Simulation summary

Compound; Space group; Theory; low-frequency dielectric constant; measured
HfBa₂O₄; I4/mmm; r²SCAN; 29.1; -
CuKCl₂; C2/m; r2SCAN+rVV10; 4.6; -
AlLiSiO₄; Pc; r²SCAN; 5.1; AlLiSiO4 (β-eucryptite): static permittivity = 5.5 (ceramic, 99% dense, sintered with 3% Li2O-GeO2 glass)
cesium magnesium hexacyanoferrate(II); Fm3̄m; r2SCAN+rVV10; 7.9; -
rhombohedral yttrium oxyfluoride; R3̄m; HSE06+D3; 11.6; -
MgBeSi2N4; Pc; r²SCAN; 9.2; -
BOF; Pmn21; r2SCAN+D4; 4.5; -
thallium(I) nitrate; Pnma; r2SCAN+rVV10; 11.9; -
LuSF; P4/nmm; r²SCAN; 16.1; -
Pb₃C₂O₆F₂; C2; r2SCAN+rVV10; 24.0; -
AgBrCl; C2/m; r2SCAN+rVV10; 12.8; -